With evGW0@r²SCAN, we obtain for half-Heusler YPdSb [F-43m] a calculated direct band gap of 1.472 eV.

With DD-r²SCANH, we obtain for CdI2-type SiS2 (sheared by +1.2% between the [11-20] and [0001] axes) a calculated band gap E_g of 2.51 eV.

With DFT (r2SCAN), we obtain for InCuHgSiS4 [I-4, no. 82] (in the AgCuHgSiS4 lattice) an average nearest-neighbor distance of 2.251 Å and an avg. NN distance at the In site (4 neighbors) of 2.724 Å.

With DFT-PBEsol, we obtain for AlBN2 [R3m, no. 160] (-0.75% uniaxial deformation along [0001]) a strain energy of 0.969 meV atom⁻¹ and a σ_uniaxial (tensile > 0) of -4.954 GPa.

With hybrid DFT (HSE06), we obtain for the beryllium mercury sulfide BeHg4S5 [I-4, no. 82] a calculated direct band gap of 1.189 eV.

Calculations on the lithium zinc germanide LiZnGe [F-43m, no. 216] with AM05 yield a bulk modulus K of 48 GPa.

Calculations on the barium magnesium rhodium nitride BaMgRh2N2 [P4/mmm, no. 123] with DFT-PBEsol yield an atomic volume of 17.7 Å³ per atom.

With DFT-PBEsol, we obtain for NaCuHgSiSSe3 [P1] an electron effective mass of 0.10 m0.

Calculations on Ag2Ga2S3Te [P3m1] (at 1 GPa) with optB88-vdW yield a DOS near E_F (about ±0.2 eV) of 0.319 states/eV per atom.

With PET-OMat-S (machine-learned potential), we obtain for MoRuRhPt [Pmmm] an E_f of -0.18 eV atom⁻¹.

With EV93, we obtain for the beryllium tin lead phosphide Be2SnPbP4 [I-4, no. 82] an electron effective mass of 0.35 m0.

Calculations on Ag2CdSiS2Se2 [Fmm2] with DFT (LDA) (remark: doubtful: it includes the strain energy of another functional's geometry) yield an E_f of -0.37 eV atom⁻¹.

Calculations on NiCu [Pm-3m] with DFT (r2SCAN) (remark: without LO-TO splitting) yield an ω_max(Γ) of 273 1/cm.

With vdW-DF2, we obtain for ordered CdS0.5Se0.5 [I4_1/amd, no. 141] (at 2 gigapascals) a DOS near E_F (about ±0.2 eV) of 0.309 states/eV per atom.

Calculations on the sodium lanthanum titanium oxide NaLaTi2O6 [R3, no. 146] with HSE12s (remark: doubtful) yield an elastic stiffness c44 of -42.62 GPa.

With DFT-PBEsol, we obtain for the Sr-Hg-Ga compound SrHg3Ga [I4mm, no. 107] (+1.5% [100] uniaxial strain, lateral dimensions fixed) (remark: without LO-TO splitting) an ω_max(Γ) of 175 1/cm.

Calculations on Sr4GeTeI2 [P2/m, no. 10] with AM05 yield an E_f of -1.29 eV atom⁻¹.

With hybrid DFT (HSE06), we obtain for HfTi3CN [Amm2] a wavenumber of the lowest-lying optical phonon at the Brillouin zone centre (negative if imaginary) of 88.19 1/cm.

Calculations on the lutetium titanium oxide Lu2TiO5 [C2/c, no. 15] with r²SCAN+rVV10 yield an atomic volume of 12.4 Å³ per atom.

Calculations on ScHf3Zr2 [P-62m] with SevenNet-l3i5 (machine-learned potential) yield an atomic volume of 23.1 Å³ per atom.

Calculations on the sodium copper carbide NaCuC2 [P4/mmm, no. 123] (+1% [100] uniaxial strain, lateral dimensions fixed) with r²SCAN+D4 yield a strain energy of 0.245 meV atom⁻¹ and a σ_uniaxial (tensile > 0) of 0.462 GPa.

With DFT-PBEsol, we obtain for K3NbSe4 [I-43m] a static dielectric constant ε_0 of 9.7.

With DFT (r2SCAN), we obtain for Cu3Ag [I4/mmm] a wavenumber of the lowest-lying optical phonon at the Brillouin zone centre (negative if imaginary) of 120.2 1/cm, a phonon resistivity ρ_ph perpendicular to c at room temperature of 2.184 micro-ohm cm, a c-axis electron-phonon resistivity at room temperature of 2.087 micro-ohm cm, an electron-phonon coupling parameter of 0.153 and an electronic mean free path ℓ at room temperature of 35.39 nm.

With r²SCAN+rVV10, we obtain for CoPt2Sn [P4/mmm] (remark: not the ground state) a calculated band gap E_g of 0.00 eV.